Within DFT-r2SCAN, Rb2KPdCl4F2 (No. 12) is found to have a N(E) within ~0.4 eV of E_F of 0.284 states/eV per atom and a frequency of the highest optical mode at Γ in the computed cell of 503.9 cm^-1.

Ni2CuAl (No. 225) was studied in RPA@r2SCAN, where its E − E(P4/mmm) equals 13.60 meV per atom.

CsRbTl2Hg2S4 (P2) (+1% biaxial strain in the (001) plane) was studied in DFT-r2SCAN, where its cell length a equals 7.500 Å, its b lattice parameter equals 5.838 Å, its length of lattice vector c equals 8.085 Å, its ρ_calc equals 5.427 g/cm3, its mean nearest-neighbor separation equals 2.674 Å and its minimum first-shell coordination distance d_min of Hg equals 2.342 Å.

Within DFT-PBEsol, SrCu3Zn2 (No. 191) is found to have a ρ_0λ within the basal plane of 13.98 10⁻¹⁶ Ω m², a ρλ product along [001] of 7.057 10⁻¹⁶ Ω m², a Poisson's ratio (Hill) of 0.318, a v_L (polycrystal) of 4.344 km s⁻¹, an isotropic aggregate V_S of 2.243 km s⁻¹ and a Debye temperature from elastic wave velocities of 295.1 K.